First-principles data

Task: estimate the r²SCAN result for a pair made of a nitrogen vacancy and substitutional boron on the gallium site (VN–BGa) in gallium(III) nitride (charge +1, atom: N with 1 B at 1.53 Å and 3 Ga at 2.03 to 2.04 Å, 1.5 Å from the defect) (remark: the vacancy's electrons may be shared out unevenly).
Answer: N Bader charge q (ground state) -1.83 e and Δq_Bader(N) relative to the pristine bulk -0.22 e

Task: estimate the r2SCAN-D4/SMD//B3LYP-D4 result for the aqueous cleavage of the Si-O bond of Si(OCH3)2(CH=CH2)-OCH3 by acid hydrolysis with H3O⁺ (3 further explicit waters, etchant at 1 mol/L, associative path) (remark: this method missed its lab check; the change with temperature is unreliable; probably too high, as the hydronium must stay beside the bond).
Answer: per-bond log10 TST rate (rate in s⁻¹) for 1 M etchant at T = 80 °C -0.2 and per-bond log10 TST rate (rate in s⁻¹) for 1 M etchant at T = 160 °C 0.4

Q: What does r2SCAN+rVV10 give for a surface Ir atom (bonded to 9 Ir, and to Cl and Al of the adsorbate; 0.1 Å above the adsorbate-free surface's top heavy atom) beside the adsorbed product of the step AlCl3 → AlCl2* + Cl* on clean Ir(111) (θ = 0.98 nm⁻²) (remark: the product may have lower forms)?
A: The minimum Ir–Ir bond length is 2.71 Å, the d_max(Ir–Ir) is 2.79 Å, the Ir(surface)-Cl(adsorbate) bond distance is 2.49 Å and the Ir(surface)-Al(adsorbate) bond distance is 2.98 Å.

Q: What does r2SCAN-D4 on a saddle from the learned potential OrbMol-v2 give for the gas-phase ligand exchange SiCl(CH3)3 + Zn(C2H5)2 → SiCl(CH2CH3)(CH3)2 + Zn(C2H5)(CH3) (remark: not checked against measurements; DFT didn't confirm this saddle)?
A: The Eel(TS) − ΣE_el(isolated reactants) for the singlet path is 157.9 kJ mol⁻¹.

Q: What does rev-vdW-DF2 give for a vacancy of Mo beside O on S's site in free-standing monolayer 2H-MoS2?
A: The stable charge state at midgap Fermi level is 0.00 e.

Task: estimate the HSE06 on r2SCAN geometries result for an In atom (bonded to 5 O; 2.68 Å from the defect) at an O vacancy (charge +2; the missing O was bonded to 2 In, 1 Ga and 1 Zn; nearest metals Zn at 1.8 Å, Ga at 2.5 Å, In at 2.6 Å, In at 2.7 Å and Zn at 3.5 Å) in amorphous In-Ga-Zn oxide (In:Ga:Zn = 4:2:3) (remark: such values missed their lab check, which had only other elements; a learned potential made the glass; the structure isn't a minimum in HSE06).
Answer: ¹¹⁵In quadrupolar coupling constant C_Q 358 MHz

Task: estimate the harmonic transition-state theory on RPBE//rev-vdW-DF2 result for the reaction cyclo[CH(O)CHCHCHCHCH]* + O* → cyclo[CCHCH(O)CHCHCH]* + OH* on Rh(211).
Answer: log₁₀(k_−1/s⁻¹), reverse step, per site with θ = 1 for each reacting adsorbate, T = 300 °C 6.4

Task: estimate the RPBE//rev-vdW-DF2 result for CH3CHCH* dissociation to CH2CHCH* + H* on the TiN(100) surface exposing both N and Ti.
Answer: forward barrier Ea,fwd, referenced to the adsorbed reactant 1.53 eV